LaTlInSbSe4 (space group P2/m)
functional: GGA-PBEsol
formation energy: -0.81 eV/atom

Zr3TiV2Ge4 (space group Amm2)
functional: r²SCAN+rVV10
density of states within about 0.2 eV of the Fermi level: 0.540 states/eV per atom

NbVN2 (space group Fdd2)
functional: PET-OMat-S (machine-learned potential)
volume: 9.9 Å³/atom

Co3Ga (space group Pm-3m), +2% (001) biaxial strain, out-of-plane dimension fixed
functional: r²SCAN
net magnetic moment: 1.25 μB/atom

TmMn2Ge2 (space group I4/mmm)
functional: HSE03
computed band gap: 0.00 eV

W4BC (space group P2/c), +1.5% (100) biaxial strain, out-of-plane dimension fixed
functional: r²SCAN
density of states within about 0.4 eV of the Fermi level: 0.433 states/eV per atom
energy relative to the unstrained cell: 12.29 meV/atom
mean in-plane stress, positive in tension: 10.11 GPa

LiCd2GaS4 (space group I-4)
functional: GGA-PBEsol
elastic constant C13: 44.08 GPa
elastic constant C33: 68.18 GPa
elastic constant C44: 26.48 GPa
Poisson's ratio (Hill average): 0.333
longitudinal speed of sound in a polycrystal: 4.438 km/s
transverse speed of sound in a polycrystal: 2.219 km/s

SrHfO3 (strontium hafnate) (space group Cmcm), uniaxial strain ∥ [100]: +2%
functional: PET-OMAD-S (machine-learned potential)
volume: 20.8 Å³/atom

PbGe2SSe2 (space group Imm2), at 4 GPa
functional: LAK
median energy of the optical transitions: 3.019 eV

Cs2CrClBr5 (space group I4mm), magnetic moments reversed on every other (101) plane
functional: GGA-PBEsol
volume: 31.6 Å³/atom

TiNbMo3Al3 (space group Pmm2), sheared by +1.5% between the [100] and [001] axes
functional: GGA-PBEsol
density of states within about 0.2 eV of the Fermi level: 0.670 states/eV per atom
energy relative to the unstrained cell: 1.414 meV/atom
shear stress: 1.944 GPa

Lu4NO3 (space group Pm-3m)
functional: DFT-LDA
density of states within about 0.2 eV of the Fermi level: 0.287 states/eV per atom